First-principles data

At the PBE0 level, the zirconium tin nitride ZrSn5N8 (space group R-3m, rhombohedral) shows a calculated energy band gap of 2.45 eV.